| compound | symmetry | case | method | remark | result |
|---|---|---|---|---|---|
| Rh$_3$Cu | Pmmm | - | GGA-PBE | - | electronic density of states near the Fermi level (within about 0.2 eV) 1.372 states/eV per atom; average Fermi velocity 2.689 10⁵ m/s |
| ordered Zr$_{0.2}$Ti$_{0.8}$N | Immm | 6 GPa | AM05 | - | electronic density of states near the Fermi level (within about 0.2 eV) 0.379 states/eV per atom |
| PtAu | P$\bar{6}$m2 | - | r²SCAN | doubtful | electronic density of states near the Fermi level (within about 0.2 eV) 0.459 states/eV per atom |
| CaBi$_2$Pb | P4/mmm | - | WC | - | electronic density of states near the Fermi level (within about 0.2 eV) 0.584 states/eV per atom; average Fermi velocity 6.821 10⁵ m/s |
| Na$_4$Rh$_2$HgSi | R3m | - | GGA-PBE | - | electronic density of states near the Fermi level (within about 0.2 eV) 0.414 states/eV per atom |
| CrPtTe4 | P2/m | - | r²SCAN | - | electronic density of states near the Fermi level (within about 0.2 eV) 0.339 states/eV per atom; spin polarisation near the Fermi level 10.74 %; maximum site-projected spin moment 3.150 μB |
| GeGa2Te4 | - | sheet | GGA-PBE | - | electronic density of states near the Fermi level (within about 0.2 eV) 0.252 states/eV per atom |
| FeIr$_2$Sn$_3$ | Cmmm | lattice parameters set to FeCo$_2$Sn$_3$ values | GGA-PBEsol | - | electronic density of states near the Fermi level (within about 0.2 eV) 0.806 states/eV per atom; spin polarisation near the Fermi level -65.49 %; maximum site-projected spin moment 1.342 μB |
| MnFePt$_3$Ni$_3$ | P4mm | - | GGA-PBEsol | - | electronic density of states near the Fermi level (within about 0.2 eV) 0.798 states/eV per atom; spin polarisation near the Fermi level -25.28 %; maximum site-projected spin moment 3.413 μB |
| TaS$_2$ | - | two-dimensional (2D) nanosheet, biaxial in-plane strain ε = +0.8% | LDA | - | electronic density of states near the Fermi level (within about 0.2 eV) 0.502 states/eV per atom; E$_{strained}$ − E$_{unstrained}$ 1.467 meV/atom; mean in-plane stress (σ$_{xx}$ + σ$_{yy}$)/2 (negative in compression) 0.976 N/m |
| NiW | P4/mmm | - | GGA-PBEsol | - | electronic density of states near the Fermi level (within about 0.2 eV) 0.919 states/eV per atom |
| B1-MoN | Fm-3m | - | GGA-PBEsol | - | electronic density of states near the Fermi level (within about 0.2 eV) 0.801 states/eV per atom; average Fermi velocity 6.370 10⁵ m/s; E − E(P63mc) 398.8 meV/atom |
| SrCu$_2$N$_2$ | P2/m | - | GGA-PBE | - | electronic density of states near the Fermi level (within about 0.2 eV) 0.721 states/eV per atom |
| Ti$_3$Te$_4$ | C2/m | - | GGA-PBE | - | electronic density of states near the Fermi level (within about 0.2 eV) 0.928 states/eV per atom |
| Ba$_2$CuTeSe$_6$ | I4/m | 1.5 GPa | r²SCAN | - | electronic density of states near the Fermi level (within about 0.2 eV) 0.232 states/eV per atom |
| CoAl$_3$ | P4/mmm | +2.4% (001) biaxial strain | WC | - | electronic density of states near the Fermi level (within about 0.2 eV) 0.513 states/eV per atom; average Fermi velocity 5.203 10⁵ m/s |
| La$_2$HfN$_2$Te$_2$ | P$\bar{6}$m2 | - | r2SCAN+rVV10 | - | electronic density of states near the Fermi level (within about 0.2 eV) 0.356 states/eV per atom |
| rock-salt AlAs | Fm-3m | - | r²SCAN | - | electronic density of states near the Fermi level (within about 0.2 eV) 0.350 states/eV per atom; average Fermi velocity 7.336 10⁵ m/s |
| SbVS4 | P-6m2 | on the lattice of SbVSe4 | PBE+D3(BJ) | - | electronic density of states near the Fermi level (within about 0.2 eV) 0.449 states/eV per atom; spin polarisation near the Fermi level 5.71 %; maximum site-projected spin moment 1.063 μB |
| HfMoN$_2$ | Pmmn | - | r²SCAN | - | electronic density of states near the Fermi level (within about 0.2 eV) 0.137 states/eV per atom |
| Nb$_2$CSb MAX phase | - | - | LDA | - | electronic density of states near the Fermi level (within about 0.2 eV) 0.552 states/eV per atom |
| Pd3Bi2S2 | R-3m | - | GGA-PBEsol | - | electronic density of states near the Fermi level (within about 0.2 eV) 0.448 states/eV per atom |
| FeCoPtNi | Pmmm | +1.2% (010) biaxial strain | LDA | - | electronic density of states near the Fermi level (within about 0.2 eV) 0.795 states/eV per atom; average Fermi velocity 3.457 10⁵ m/s; spin polarisation near the Fermi level -36.30 %; maximum site-projected spin moment 2.799 μB |
| AgSn | Pm$\bar{3}$m | - | GGA-PBEsol | - | electronic density of states near the Fermi level (within about 0.2 eV) 0.356 states/eV per atom; E − E(P3m1) 3.07 meV/atom |